Computed values

r²SCAN+rVV10 gives Ba$_3$InGa in Cmcm a formation energy of -0.39 eV per atom. r²SCAN+rVV10 predicts that PbPu$_2$Cl$_8$ in C2/m has a formation energy of -2.14 eV per atom. r2SCAN gives Mg$_2$Pd$_2$In in P4/mbm a formation energy of -0.58 eV per atom. r2SCAN predicts that Ag5Zn in R-3c has a formation energy of -0.01 eV per atom. r²SCAN+U gives UMoO4 in Cmmm a formation energy of -2.86 eV per atom. r²SCAN+rVV10 predicts that C$_{24}$H$_{28}$O$_{11}$S$_2$ in C2 has a formation energy of -0.35 eV per atom. r2SCAN predicts that Na$_2$Cu$_2$TeSe in P-6m2 has a formation energy of -0.64 eV per atom. r2SCAN gives CaPtInSn in C2/m a formation energy of -0.81 eV per atom. r2SCAN gives Cu$_3$GeSeS$_3$ in Cm a formation energy of -0.40 eV per atom. r²SCAN+U+rVV10 gives CsKV2Cl8 in R-3 a formation energy of -1.72 eV per atom. r²SCAN+U gives K3UI2Br6 in C2/m, #12 a formation energy of -1.57 eV per atom. r2SCAN gives Hf4GeC2P in P-6m2 a formation energy of -1.06 eV per atom. r2SCAN predicts that Sc$_2$MgGa in P4/mmm has a formation energy of -0.36 eV per atom. r2SCAN predicts that Rb3NiH5 in P4/mbm has a formation energy of -0.24 eV per atom. r²SCAN+U gives Sr2GdCu2GaO7 in Ima2 a formation energy of -2.41 eV per atom. r2SCAN predicts that SrMg2In9 in P4/mmm has a formation energy of -0.17 eV per atom.